Simulation summary

At the DFT-r2SCAN level, the BaRhN (101) surface in P42/mmc, tetragonal (terminated by half a plane of Rh, with Ba beneath) shows a surface energy σ of 0.96 J/m^2.
According to r2SCAN+rVV10, the (0001) surface of GeSb4Se7 in P-3m1 (ending in Se over Sb, Se and Ge, from the bulk band edges) has an E_vac − E_CBM of 4.80 eV.
At the DFT-r2SCAN level, a dilute W solute in Ti3Rh2In3 in P-62m (remark: it replaces Rh) shows a dissolution energy at saturation of 1.15 eV and a relaxation volume ΔV_rel of 4.6 Å³ per solute atom.
According to DFT-r2SCAN, BaZnF4 in Cmc21, orthorhombic has a computed minimum direct band gap of 5.44 eV.
According to r2SCAN+U, BaNi2V2O8 in R-3, rhombohedral has a magnetization M of 0.00 μ_B/atom.
At the DFT-r2SCAN level, the Y2MgHfO6 (010) surface in P21/c, monoclinic (terminated by 2 O, with YO beneath) shows an occupied surface-state level above the bulk VBM of 0.53 eV, an energy separation of unfilled surface states below the conduction-band bottom of 0.97 eV and a mean of the two principal surface stresses (tension positive) of 1.0 N/m.
At the DFT-r2SCAN level, the (100) surface of Y3ScAl4 in P4/mmm (ending in Y3Sc over 4 Al) shows a work function of 3.37 eV.
According to r2SCAN with HSE06 band edges, Mg replacing Al (Mg_Al) in orthorhombic Li3AlF6 (remark: further charges may be stable) has a ZPL of the conduction-band-to-defect transition (initial charge state 0) of 7.38 eV, a dFC (electron capture, initial charge state 0) of 2.17 eV, a ⟨ħω⟩ (e⁻ capture, initial q = 0) of 55 meV, a lower bound on the electron–phonon coupling strength (Huang–Rhys S) for electron capture at defect charge 0 of 39.3, a classical barrier for electron capture by multiphonon emission at a center of charge 0 of 3.11 eV and an Eem (radiative e⁻ capture, initial charge 0) of 5.20 eV.
At the DFT-r2SCAN level, C_i migration in GaP (charge state +2) shows an Em (3D) of 1.21 eV.
According to r2SCAN+rVV10, Na2SeI6 in R-3, rhombohedral has an E_exf per unit area of 13.2 meV/Å², an E_exfol/atom of 73 meV atom⁻¹ and a monolayer ionization potential of 6.78 eV.
According to r2SCAN+rVV10 with HSE06 band edges, O replacing S (O_S) in rock-salt SrS in Fm-3m, cubic (optimal growth conditions for forming the defect) has a formation energy (charge +2, Fermi level at VBM) of 0.95 eV, a formation energy (charge +1, Fermi level at VBM) of 0.79 eV and a formation energy (charge 0, Fermi level at VBM) of 0.98 eV.
According to DFT-r2SCAN, the (010) surface of Hf3O3N2 in Cm (ending in Hf3O3N2 over Hf3O3N2, from the bulk band edges) has an E_vac − E_VBM of 5.48 eV.
At the DFT-r2SCAN level, a neutral Ba vacancy in Ba3Sc(CO3)F7 in Cmcm (site 4c at 0 0.09 0.25, Ba-rich) shows a ΔEf without atomic relaxation of 13.23 eV.
At the DFT-r2SCAN level, CaSnO3 in R-3, rhombohedral shows a heat of formation of -2.49 eV/atom.
According to DFT-r2SCAN, the (110) surface of HgZn3S4 in Pmn21 (ending in S over Zn and S) has a surface energy σ of 0.46 J/m^2.
At the DFT-r2SCAN level, the CuGeO3 (11-20) surface in R-3, rhombohedral (O-terminated, with O and Ge beneath) shows a vertical relaxation of surface oxygen (negative towards the centre of the slab) of 0.06 Å.